First-principles data

Q: What does r²SCAN give for InPd₂Zn₃ (P6/mmm, #191)?
A: The real part of the relative permittivity at 633 nm is -2.9 and the ε2 at 633 nm is 9.3.

Task: estimate the r2SCAN+U result for Fe₂TiO₅ (ferric titanate) (P1, #1).
Answer: nearest-neighbour bond length d(Ti–O) 1.83 angstrom and nearest-neighbour bond length d(Fe–O) 1.88 angstrom

Q: What does r²SCAN give for Bi₂GdIO₄ (P4/mmm, #123)?
A: The number of electrons in occupied 6p states per Bi atom is 1.5, the centroid of the occupied Bi 6p PDOS (E_VBM = 0) is -3.69 eV, the number of electrons in occupied 2p states per O atom is 5.0, the centroid of the occupied O 2p PDOS (E_VBM = 0) is -2.64 eV, the number of electrons in occupied 5p states per I atom is 5.5 and the centroid of the occupied I 5p PDOS (E_VBM = 0) is -1.43 eV.

Task: estimate the r2SCAN+rVV10 result for DyHoGeCl2 (P3m1).
Answer: ΔE(VB1–VB2) 0.00 eV

Q: What does r2SCAN+rVV10 shifted to the HSE06 gap give for Br₂I₂U (C2/c, #15)?
A: The refractive index for 589 nm light polarised at an angle of 30° to the a-axis is 2.19, the refractive index n along [010] at λ = 589 nm is 2.41 and the n(589 nm) at 29° from c is 2.52.

Q: What does r2SCAN+rVV10 give for TlPuS2 (P63/mmc)?
A: The main component Vzz of the EFG tensor at Tl is -6.63 ×10²¹ V/m², the ηQ(Tl) is 0.01, the main component Vzz of the EFG tensor at S is 1.50 ×10²¹ V/m², the ηQ(S) is 0.59, the magnitude of CQ(S) is 2.52 MHz and the highest NQR transition frequency for S is 1.33 MHz.

Task: estimate the r²SCAN result for Ca₂Na₃O₆Ta (Fddd, #70).
Answer: DOS effective mass md* of the conduction band 1.3 m_0, conduction-band effective DOS at 300 K 3.6e+19 per cm³, spacing of the two lowest CBs 0.20 eV, hole effective mass 4.5 m_0, valence band DOS mass 7.8 m_0 and valence band effective density of states Nv at 300 K 5.4e+20 per cm³

Task: estimate the r²SCAN result for CrMn₂Na₃Se₆ (C2/m, #12).
Answer: number of electrons in occupied 3d states per Mn atom 5.3, occupied Mn 3d band center relative to the Fermi level -3.46 eV, number of electrons in occupied 3d states per Cr atom 4.7, occupied Cr 3d band center relative to the Fermi level -2.42 eV, number of electrons in occupied 4p states per Se atom 4.9 and occupied Se 4p band center relative to the Fermi level -2.88 eV